{"compound": "gaseous Ge(dmap)2", "system": "dmap: 1-dimethylamino-2-propoxo", "method": "PBE0-D3(BJ)", "total dipole moment [D]": 0.19, "HOMO energy level [eV]": -5.40, "calculated E_gap (HOMO-LUMO) [eV]": 5.21, "E_ZPVE [kJ mol⁻¹]": 906.7, "absolute entropy at 298 K (standard state) [J/(mol K)]": 570, "wavenumber of the strongest IR-active mode in the harmonic approximation [cm^-1]": 3001}
{"compound": "isolated neutral Ar–Re atom pair", "system": "state: lowest found, ratio: interaction energy / unscreened nuclear repulsion energy", "method": "scalar-relativistic r2SCAN", "remark": "not checked against measurements; lacks spin-orbit coupling, which matters here", "Coulomb screening function at an internuclear distance of 1 Å": 0.00728, "Coulomb screening function at an internuclear distance of 1.1 Å": 0.00519, "Coulomb screening function at an internuclear distance of 1.2 Å": 0.00373, "Coulomb screening function at an internuclear distance of 1.3 Å": 0.00269, "Coulomb screening function at an internuclear distance of 1.4 Å": 0.00194, "Coulomb screening function at an internuclear distance of 1.5 Å": 0.00140}
{"compound": "first intermediate formed when aqueous HF cleaves the Si-N bond of the silicon nitride model cluster Si(NH2)2(OH)-NHSiH3", "system": "3 further explicit waters, etchant at 1 mol/L, associative path; at this point: adduct", "method": "ωB97M-V/SMD//B3LYP-D4", "WBI(Si–N_leaving)": 0.74, "IAO partial charge of the central Si [e]": 1.76, "intrinsic atomic orbital (IAO) charge of the departing nitrogen [e]": -1.19}
{"compound": "amorphous Ta2O5 with 4.7 OH per nm²", "system": "reaction MoCl5 → MoCl4* + Cl* (with one of the surface's O pulled off it and onto the Mo in the product's settled form), 1.27 nm² cell, gas at 10 Pa", "method": "transition-state theory on optB88-vdW//r2SCAN+rVV10", "remark": "r2SCAN+rVV10 missed its lab check on sticking probabilities; a higher saddle may lie on the way; an upper limit; includes a surface proton's move; no saddle was found; one patch of a glass that a learned potential made; other bonds change too; the slab has a lower form", "common logarithm of the net per-site reaction rate in s⁻¹ at 150 °C, competition from other reactions ignored": 4.2, "common logarithm of the net per-site reaction rate in s⁻¹ at 250 °C, competition from other reactions ignored": 4.1, "common logarithm of the net per-site reaction rate in s⁻¹ at 350 °C, competition from other reactions ignored": 4.1, "common logarithm of the net per-site reaction rate in s⁻¹ at 450 °C, competition from other reactions ignored": 3.7}
{"compound": "gas-phase reaction Hf(OMe)4(NCMe) → Hf(OMe)4 + MeCN", "system": "NCMe: acetonitrile", "method": "PBE0-D3(BJ)", "d(Hf-N) to the leaving ligand in the reactant [Å]": 2.470, "overall Wiberg-Mayer bond order between the leaving ligand and the rest of the complex": 0.25, "reciprocal of the compliance constant of the bond that breaks [N/m]": 43, "Bader charge of the leaving ligand in the reactant [e]": 0.04, "electronic bond dissociation energy without fragment relaxation [kJ mol⁻¹]": 61}
{"compound": "otherwise clean Si0.5Ge0.5(001)-(2×1) coherently strained to Si (−2.0% strain)", "system": "reaction H* + H* → H2(g) (recombinative desorption) at neighbouring atoms of two dimers in one row (Si-H and Si-H), 2.36 nm² supercell", "method": "r2SCAN+rVV10", "remark": "this method missed its lab check on barriers; a higher saddle may lie on the way; one random arrangement of the alloy", "activation barrier [eV]": 2.67, "reverse barrier height with respect to the products in their adsorbed state [eV]": 0.82}
{"compound": "substitutional ruthenium impurity on a host site 0.7 Å below the stepped (211) face of iridium", "method": "RPBE on rescaled rev-vdW-DF2 geometries", "remark": "the same calculation in rev-vdW-DF2 missed its lab check on pure metals", "substitutional energy of Ru at the Ir site (μ_Ru and μ_Ir from the pure solids) [eV]": 0.05, "E_segr from a like site at 4.6 Å depth to this site (negative if exothermic) [eV]": 0.22}
{"compound": "hydrogen interstitial (H_i) in a-In-Ga-Zn-O with In:Ga:Zn = 1:2:1", "system": "averaged over O sites coordinated by 1 In, 1 Ga and 2 Zn", "method": "r²SCAN", "remark": "a learned potential made the glass; not checked against measurements", "relative energy with respect to the average oxygen site, charge +1 [eV]": -0.05}
{"compound": "gas-phase dissociative ionization e⁻ + Bi(OtBu) → Bi⁺ + OtBu + 2 e⁻", "method": "B2GP-PLYP-D3(BJ)//ωB97X-D3(BJ)", "remark": "not checked against measurements; an atom's spin-orbit lowering may be too small", "thermodynamic threshold (T = 0 K) [eV]": 9.63}
{"compound": "(0001) LaF3 surface", "system": "reaction La* + 3 F* + 2 iPrOH(g) → La vacancy + LaF(OiPr)2(g) + 2 HF(g) at a top La atom (originally bonded to 9 F), 1.33 nm² supercell", "method": "r2SCAN+rVV10", "remark": "this method missed its lab check on which materials etch", "net reaction energy per atom removed [eV]": 7.59}
{"compound": "[VOF4]²⁻ dianion in the aqueous phase", "system": "distorted square pyramidal, doublet", "method": "B3LYP-D4/C-PCM with no outer waters", "V–F bond length [Å]": 1.907, "V–O distance (terminal oxo) [Å]": 1.615}
{"compound": "bixbyite In2O3", "system": "Mn atom occupying an In lattice site, charge 0, spin 2, on the In site with 6 O at a mean 2.19 Å, about C2 symmetry, nucleus: Mn with 6 O at 1.93 to 2.30 Å, part of the defect and with the most spin", "method": "HSE06", "remark": "not checked against measurements", "CQ(⁵⁵Mn) [MHz]": 20.4, "EFG asymmetry parameter η": 0.87}
{"compound": "amorphous In-Zn oxide (In:Zn = 1:3)", "system": "Zn atom (bonded to 4 O at 1.94 to 2.03 Å) (the lower in coupling of 2 such), defect-free, quenched sample 1", "method": "r2SCAN with semicore states", "remark": "such values missed their lab check; a learned potential made the glass", "⁶⁷Zn quadrupolar coupling constant C_Q [MHz]": -18.0}
{"compound": "wurtzite AlN", "space_group": "P6_3mc, #186", "system": "antisite Al on the N sublattice, charge +1, spin 3/2, about C3v symmetry, nucleus: Al with 3 N at 1.85 to 1.86 Å and 1 Al at 2.37 Å, 2.37 Å from the atom with the most spin, mean of 3 alike", "method": "HSE06", "remark": "the isotropic part lacks core polarization", "isotropic component of the aluminum-27 hyperfine interaction [MHz]": 70.0, "²⁷Al anisotropic hyperfine constant b (A∥ = a + 2b) [MHz]": 9.58}
{"compound": "isolated neutral Zn–Tc atom pair", "system": "ΔE = E_pair − ΣE_atom, lowest electronic state identified", "method": "scalar-relativistic PBE0", "remark": "not checked against measurements", "interaction potential at an internuclear distance of 1.3 Å [eV]": 35.92, "interaction potential at an internuclear distance of 1.4 Å [eV]": 23.74, "interaction potential at an internuclear distance of 1.5 Å [eV]": 15.35, "interaction potential at an internuclear distance of 1.6 Å [eV]": 9.772, "interaction potential at an internuclear distance of 1.8 Å [eV]": 3.730, "interaction potential at an internuclear distance of 2 Å [eV]": 1.242}
{"compound": "the gas-phase reaction SeH(NH2) → SeH + NH2", "method": "CCSD(T)//PBE0-D3(BJ)", "remark": "not checked against measurements", "bond dissociation enthalpy, ΔH_298 [kJ mol⁻¹]": 231.0}
{"compound": "Pt(111) (clean surface)", "system": "reaction AcOH → C2H3O2* + H* (by C-H scission; AcOH = acetic acid), surface cell area 1.07 nm²", "method": "r2SCAN+rVV10", "remark": "its electronic state is in doubt", "C–H separation at the saddle point for the bond that breaks [Å]": 1.46, "lower limit of the transition-state imaginary frequency [cm^-1]": 971}
{"compound": "RhCl(CO)2* + H* -> Rh(CO)2* + HCl* on Al/Rh-terminated RhAl (110)", "method": "rev-vdW-DF2", "remark": "this method puts whole depositions too far uphill", "ΔEr (each adsorbed species calculated separately) [eV]": 0.78}
{"compound": "the gas-phase dissociative ionization e⁻ + HN3 → N2H + N⁺ + 2 e⁻", "system": "parent molecule: hydrazoic acid", "method": "ωB97M-V//ωB97X-D3(BJ)", "thermodynamic threshold (T = 0 K) [eV]": 18.89}
{"compound": "CH2C(C)CHC* → CH2CCHC* + C* on Ru(0001)", "method": "rev-vdW-DF2", "breaking C–C bond length in the transition state [Å]": 1.92, "abs(ν_imag) at the TS, rigid slab [cm^-1]": 449, "net charge on the adsorbate at the saddle point (Bader partitioning) [e]": -1.23, "zero-point energy correction to the forward activation energy [eV]": -0.10}
{"compound": "product complex of the gas-phase ligand exchange SiHCl3 + Al(N(CH3)2)3 → SiCl3N(CH3)2 + AlH(N(CH3)2)2", "system": "in the singlet electronic state", "method": "ωB97X-D3(BJ)", "entropy difference ΔS vs. free reactants (298 K, 1 bar) [J/(mol K)]": -189.6, "Hirshfeld charge of the first reactant fragment [e]": 0.01}
{"compound": "HCl on Cl- and NH-terminated β-Si3N4(0001) (6.0 and 6.0 per nm², respectively)", "system": "non-dissociative adsorption, θ = 0.67 nm⁻²", "method": "CCSD(T)-corrected RPA+rSE//r2SCAN+rVV10", "remark": "not checked against measurements", "adsorption energy (negative if bound) [eV]": -0.15}
{"compound": "fluorinated α-Al2O3(0001) with 15.3×10¹⁴ F/cm²", "system": "top Al atom (originally bonded to 3 O and 3 F) carrying 2 NMe2 (the surface has 2 F fewer), 1.37 nm² supercell", "method": "r2SCAN+rVV10", "remark": "a state may be metastable", "Al Bader charge [e]": 2.55, "overall QTAIM (Bader) charge of the ligands [e]": -1.59, "outward movement of the Al atom [Å]": 1.87, "shortest bond length between the Al atom and the surface [Å]": 1.74, "number of bonds anchoring the aluminum atom to the surface that remain": 2}
{"compound": "Σ75 (7-51)[11-2] symmetric tilt grain boundary in diamond-cubic Si", "method": "r²SCAN", "maximum interstitial hole radius (hole center to nearest nucleus) [Å]": 2.70}
{"compound": "In3Cs2", "space_group": "I4/mmm, #139", "system": "relaxed using the r2SCAN functional", "method": "PBEsol + Boltzmann transport with a constant relaxation time", "remark": "the same calculation in r2SCAN missed its lab check on Hall coefficients for a constant mean free path; its Fermi surface is small, so slight doping could change this greatly; it has a gap, or nearly one, in some functional, so may be no metal; the mean Hall coefficient's sign depends on the scattering that is assumed; may not be converged; so anisotropic that a polycrystal's value can lie far from the mean", "normal Hall coefficient at 295 K (low field along a, negative for n-type conduction) [×10⁻¹⁰ m³/C]": -36.8, "ordinary part of the weak-field Hall coefficient at 295 K for H//c (RH < 0 if electron-like) [×10⁻¹⁰ m³/C]": -185, "ordinary Hall coefficient R0 in the weak-field limit at 295 K, averaged over directions (negative for electron-like carriers) [×10⁻¹⁰ m³/C]": -86.3}
{"compound": "adsorbate-free MgO(100)", "system": "recoil ejection of O from the surface, kick 25° from the outward normal at a random open azimuth to the O atom, which has 5 O-Mg bonds to the surface and is outermost, 1.41 nm² cell at 0 K", "method": "r2SCAN+rVV10 on r2SCAN geometries", "remark": "not checked against measurements", "energy cost of removing a neutral oxygen atom with all atomic positions fixed [eV]": 9.58}
{"compound": "Cu(111) (clean surface)", "system": "reaction [C2H5S]* + Hf(NMe2)4 → NMe2* + [C2H5S]Hf(NMe2)3 (Hf(NMe2)4 = tetrakis(dimethylamido)hafnium) at a full inhibitor layer of ethanethiol (bound by EtSH → C2H5S* + ½ H2; 6.1 per nm²), 1.48 nm² slab cell, gas phase at 10 Pa", "method": "transition-state theory on optB88-vdW//r2SCAN+rVV10", "remark": "not checked against measurements; a higher saddle may lie on the way; a surface atom is drawn up, over an unknown barrier; an inhibitor lifts off the surface, over an unknown barrier; from a constrained structure, not a true saddle; includes a rearrangement of the surface; the top may be a constrained point on the way into the layer; with estimated vibrations", "common logarithm of the net per-site reaction rate in s⁻¹ at 150 °C, competition from other reactions ignored": -26.8, "common logarithm of the net per-site reaction rate in s⁻¹ at 250 °C, competition from other reactions ignored": -22.7, "common logarithm of the net per-site reaction rate in s⁻¹ at 350 °C, competition from other reactions ignored": -19.9}
{"compound": "gaseous WI2", "system": "name: tungsten diiodide", "method": "ωB97M-V//ωB97X-D3(BJ)", "remark": "not checked against measurements; probably a little low, as the bonds to iodine come out too short", "EA_v [eV]": 1.93, "anion vertical electron detachment energy (VEDE) [eV]": 2.36}
{"compound": "the reaction SiC* → C* + Si* on Al-terminated Al3Ti(110)", "method": "rev-vdW-DF2", "remark": "not checked against measurements", "ΔEr (each adsorbed species calculated separately) [eV]": 0.67}
{"compound": "reaction Ta(CH3)3Cl2(g) + 3/2 Si2H6(g) → TaSi2(s) + SiCl2(g) + 3 H2(g) + 3 CH4(g)", "method": "ωB97M(2) with measured sublimation enthalpies and rev-vdW-DF2's formation energy of the solid", "remark": "the same calculation in ωB97M-V missed its lab check", "ΔrH(298 K) [eV]": -2.91}
{"compound": "an isolated pair of neutral Sc and Cs atoms", "system": "lowest electronic state found, spin-unrestricted", "method": "scalar-relativistic MP2", "remark": "unlike r2SCAN's", "2M_S at R = 1 Å": 2, "2M_S at R = 1.4 Å": 2}
{"compound": "the gas-phase dissociation SnMe(OMe) → SnMe + OCH3", "method": "PBE0-D3(BJ)//ωB97X-D3(BJ)", "remark": "not checked against measurements", "bond dissociation energy D_0 [eV]": 3.19}